DFT results

formula	space group	system	theory	remark	result
Nb6BiSb	Pm-3	+4.5% shear strain between [001] and [110]	PBEsol	-	mean density of states in a window of roughly ±0.2 eV centred on EF 0.516 states/eV per atom; total energy per atom referenced to zero strain 8.393 meV per atom; shear stress τ 3.172 GPa
hexagonal Ni₄AlAs₃ (nickel aluminum arsenide)	P6̄m2	uniaxially strained by -1% along [0001]	PBEsol	-	mean density of states in a window of roughly ±0.2 eV centred on EF 0.539 states/eV per atom; total energy per atom referenced to zero strain 0.734 meV per atom; axial stress under uniaxial loading (tensile positive) -1.746 GPa
C15 ZrV₂	-	(110) biaxial strain, ε∥ = +1%, ε⊥ = 0	SCAN	-	mean density of states in a window of roughly ±0.2 eV centred on EF 2.045 states/eV per atom; total energy per atom referenced to zero strain 1.606 meV per atom; average in-plane normal stress (+ tensile, − compressive) 2.510 GPa
Bi2Te3-type In2Te3	R-3m	-	PBE+D2	-	mean density of states in a window of roughly ±0.2 eV centred on EF 0.274 states/eV per atom
tetragonal Fe₅Co₄Pt intermetallic	P4/mmm	-	PBE	doubtful	mean density of states in a window of roughly ±0.2 eV centred on EF 0.736 states/eV per atom
trigonal WMoN₂ (tungsten molybdenum nitride)	P3m1	(101̄0) biaxial strain, ε∥ = +3%, ε⊥ = 0	r2SCAN	doubtful: the average over energy may be far from the value at the Fermi level itself, and can even change the other way	mean density of states in a window of roughly ±0.2 eV centred on EF 0.720 states/eV per atom
hexagonal WReS₂Se₂	P6̄m2	(0001) biaxial strain, ε∥ = +2.25%, ε⊥ = 0	rev-vdW-DF2	-	mean density of states in a window of roughly ±0.2 eV centred on EF 0.536 states/eV per atom; total energy per atom referenced to zero strain 10.96 meV per atom; average in-plane normal stress (+ tensile, − compressive) 3.832 GPa
Ge3Sn	P21/m	-	AM05	-	mean density of states in a window of roughly ±0.2 eV centred on EF 0.101 states/eV per atom
tetragonal CoAl₃ intermetallic	P4/mmm	-	RPBE	-	mean density of states in a window of roughly ±0.2 eV centred on EF 0.464 states/eV per atom; mean Fermi speed 5.696 10⁵ m/s
WMoP2Br2	P-6m2	-	r2SCAN+rVV10	-	mean density of states in a window of roughly ±0.2 eV centred on EF 0.925 states/eV per atom
NiAs-type TiTe	-	-	PBE	-	mean density of states in a window of roughly ±0.2 eV centred on EF 0.668 states/eV per atom; mean Fermi speed 2.442 10⁵ m/s
WC-type VN	-	-	PBEsol	doubtful	mean density of states in a window of roughly ±0.2 eV centred on EF 0.153 states/eV per atom
frohbergite (FeTe₂)	-	uniaxially strained by -1% along [010]	PBEsol	-	mean density of states in a window of roughly ±0.2 eV centred on EF 0.110 states/eV per atom; total energy per atom referenced to zero strain 1.642 meV per atom; axial stress under uniaxial loading (tensile positive) -2.498 GPa
hexagonal HfTiN₂ (hafnium titanium nitride)	P6̄m2	using the HfZrN₂ cell parameters	PBEsol+SOC	-	mean density of states in a window of roughly ±0.2 eV centred on EF 0.327 states/eV per atom
Fe2P-type Pt₂Ge	P6̄2m	uniaxially strained by +2.25% along [11̄00]	revPBE	-	mean density of states in a window of roughly ±0.2 eV centred on EF 0.216 states/eV per atom
B2 MgAg	Pm-3m	-	PBE	-	mean density of states in a window of roughly ±0.2 eV centred on EF 0.277 states/eV per atom; mean Fermi speed 13.20 10⁵ m/s
orthorhombic HfTiGe₂ (hafnium titanium germanide)	Pmma	-	LDA (VWN)	-	mean density of states in a window of roughly ±0.2 eV centred on EF 0.488 states/eV per atom
LiIn	R-3m	-	PBEsol	-	mean density of states in a window of roughly ±0.2 eV centred on EF 0.448 states/eV per atom
ScAl2Sb3	P-6m2	-	MS2	-	mean density of states in a window of roughly ±0.2 eV centred on EF 0.422 states/eV per atom
hexagonal Nb₃Sn intermetallic	P6₃/mmc	-	r2SCAN	-	mean density of states in a window of roughly ±0.2 eV centred on EF 1.107 states/eV per atom
hcp Ru	-	at 12 gigapascals	PBE	-	mean density of states in a window of roughly ±0.2 eV centred on EF 0.764 states/eV per atom
rhombohedral BiRuAl₂O₆ (bismuth ruthenium aluminum oxide)	R3	-	PBEsol	-	mean density of states in a window of roughly ±0.2 eV centred on EF 0.429 states/eV per atom; spin polarization P close to the Fermi level -93.98 %; largest on-site spin moment 0.794 μB
monoclinic MnFeNi₂ intermetallic	C2/m	-	AM05	not the ground state	mean density of states in a window of roughly ±0.2 eV centred on EF 1.565 states/eV per atom; mean Fermi speed 2.132 10⁵ m/s; spin polarization P close to the Fermi level 7.24 %; largest on-site spin moment 2.152 μB
ScB3N4	P-6m2	-	r2SCAN	-	mean density of states in a window of roughly ±0.2 eV centred on EF 0.132 states/eV per atom
tetragonal ZrCd₃ intermetallic	I4/mmm	-	PBE	-	mean density of states in a window of roughly ±0.2 eV centred on EF 0.476 states/eV per atom
orthorhombic NbOsO₄ (niobium osmium oxide)	Cmmm	ε = +2% along [100], all other strain components zero	r2SCAN	-	mean density of states in a window of roughly ±0.2 eV centred on EF 0.507 states/eV per atom; total energy per atom referenced to zero strain 7.941 meV per atom; axial stress under uniaxial loading (tensile positive) 11.05 GPa
NbMoS4	P-6m2	+0.75% uniaxial strain along [11-20]	optB88-vdW	-	mean density of states in a window of roughly ±0.2 eV centred on EF 0.446 states/eV per atom
tetragonal Pb₂TiTaO₆ (lead titanium tantalum oxide)	P4/mmm	-	LDA	-	mean density of states in a window of roughly ±0.2 eV centred on EF 0.271 states/eV per atom
tetragonal VAuZn₂ intermetallic	P4/mmm	using the MnAuZn₂ cell parameters	LDA (VWN)	-	mean density of states in a window of roughly ±0.2 eV centred on EF 0.558 states/eV per atom; mean Fermi speed 4.111 10⁵ m/s
orthorhombic FeCo₂Ni₄Cu intermetallic	Pmm2	-	r2SCAN	-	mean density of states in a window of roughly ±0.2 eV centred on EF 0.588 states/eV per atom; spin polarization P close to the Fermi level -52.15 %; largest on-site spin moment 3.002 μB
tetragonal MnFeCo₃Pd₃ intermetallic	P4mm	using the MnFeCo₃Ni₃ cell parameters	PBEsol	-	mean density of states in a window of roughly ±0.2 eV centred on EF 1.149 states/eV per atom; spin polarization P close to the Fermi level 23.75 %; largest on-site spin moment 2.749 μB
NiAs-type ScTe	-	+2% equibiaxial strain in (0001)	SCAN	-	mean density of states in a window of roughly ±0.2 eV centred on EF 0.670 states/eV per atom